Crystal & Space group & Case & Theory & Theoretical E$_{g}$ [eV] \\
\hline
Ag3PTe4 & Pmn21 & (100) surface, 8.6 Å film & hybrid DFT (HSE06) & 1.6 \\
ZnIr$_{2}$Mg$_{3}$Si$_{2}$ & Cm & - & optPBE-vdW & 0.0 \\
In2AlGaNAs3 & Aem2 & - & TM & 0.0 \\
GaPtZr & P$\bar{6}$2m & - & hybrid DFT (HSE06) & 0.0 \\
Nb$_{4}$B$_{2}$SnS & P$\bar{6}$m2 & (11$\bar{2}$0) face, 8.2 Å film & r2SCAN+SOC & 0.0 \\
GaAg$_{2}$BO$_{4}$ & I$\bar{4}$ & (100) face, 12.1 Å film & HSE03 & 1.9 \\
Sn$_{3}$Sb$_{2}$Se$_{6}$ & P$\bar{3}$1m & (10$\bar{1}$1) face, 9.3 Å film & HSE12s & 0.6 \\
MnFe2Ge & F-43m & - & DFT (r2SCAN) & 0.0 \\